Calculated properties

amorphous HfO$_{2}$ with 6.7 OH per 100 Å² of surface, tetrakis(ethylmethylamido)hafnium adsorbed on a full inhibitor layer of ethanol (bound by EtOH + OH* → C2H5O* + H2O; 5.9 per nm²), less one molecule per cell,, A = 1.19 nm² per cell | rev-vdW-DF2//r²SCAN+rVV10 (remark: not checked against measurements; crowded by its periodic images; one patch of a glass that a learned potential made) | E$_{ads}$ of the molecule (negative = bound): -0.85 eV